Calculated properties

1. In$_{2}$GaAlN$_{4}$ (Cm), under uniaxial strain of -2% in the [100] direction: DFT (PBE) a 12.11 Å, b-axis lattice constant 3.376 Å, unit cell dimension c 5.859 Å, density 5.942 g/cm³, mean nearest-neighbour (NN) spacing 1.982 Å, shortest Ga–neighbor distance in the first coordination shell 1.935 Å